At the r2SCAN+rVV10 on rescaled PBEsol geometries level, the A step (close-packed, with a square microfacet) on the Ti-ended (111) surface of TiN (space group Fm-3m) (unreconstructed, one layer high, from the vicinal (223) surface with terraces 12.0 Å wide, second lowest-energy edge termination in PBEsol at midway chemical potentials, whose least coordinated atom is Ti with 3 neighbours, with 0.33 more N atoms per period than the crystal and its terraces would have) (remark: this method missed its lab check; run without spin, though a magnetic state lies lower; the unreconstructed terrace may be unstable against steps) shows a step formation energy per period (chemical potentials midway between the pure elements' limits) of -429 meV, a step formation energy per length (chemical potentials midway between the pure elements' limits) of -143.4 meV/Å, a step formation energy per period (Ti-rich, at pure Ti's chemical potential) of 252 meV and a step formation energy per period (N-rich, at pure N's chemical potential) of -1111 meV.
According to r2SCAN+rVV10 on rescaled PBEsol geometries, the [-12-10]-oriented step edge on the (10-10) face of cobalt (space group P6_3/mmc) (monolayer-high step on the unreconstructed (30-31) vicinal surface, 11.9 Å wide terraces with closely spaced top two planes, edge termination second lowest in PBEsol energy, with 6-fold coordinated Co as its least coordinated atom) (remark: this method missed its lab check) has a step formation energy per period of 637 meV and a step formation energy per length of 258.3 meV/Å.